Calculated properties

| Formula | Space group | Method | Enthalpy of mixing ΔH$_{mix}$ from the Fm-3m end members PtSn$_2$ and PdSn$_2$ [meV per atom] |
|---|---|---|---|
| Pd3PtSn8 | Pm-3m | r2SCAN | 2.854 |